{"compound": "(100)-oriented Ca2CrN3 surface", "space_group": "P-1, #2", "system": "14.1 Å film", "method": "HSE06", "theoretical smallest direct gap [eV]": 2.093}
{"compound": "Rb2NiH4", "system": "thin film exposing the (100) face, about 9 Å thick (on the ordered crystal's own axes), with F for the outermost H", "method": "HSE06", "theoretical smallest direct gap [eV]": 3.511}
{"compound": "SnSSe", "space_group": "P2/m, #10", "system": "2D form, 2 layers", "method": "r²SCAN", "theoretical smallest direct gap [eV]": 1.283}
{"compound": "(010)-oriented HgGeSe surface", "space_group": "P2_1/m, #11", "system": "4.0 Å film", "method": "HSE06", "theoretical smallest direct gap [eV]": 1.728}